First-principles data

gallium monoarsenide (F-43m, #216), under a constant hydrostatic tension of 2 GPa, in shear on (111) along [11-2], other stresses relaxed, stress and strain counted from the hydrostatic state; DFT (r2SCAN); length of the most stretched Ga–As bond at 38.5% shear strain: 2.585 angstrom; length of the most stretched Ga–As bond at 42% shear strain: 2.597 angstrom; length of the most stretched Ga–As bond at 45.5% shear strain: 2.612 angstrom; length of the most stretched Ga–As bond at 49% shear strain: 2.625 angstrom; length of the most stretched Ga–As bond at 52.5% shear strain: 2.636 angstrom